DFT results

Formula & System & Theory & Theoretical band gap [eV] \\
\hline
ScIn4N5 & (100) film, about 7 Å thick ({310} on the underlying cubic axes), with Y for the outermost In & HSE06 & 1.15 \\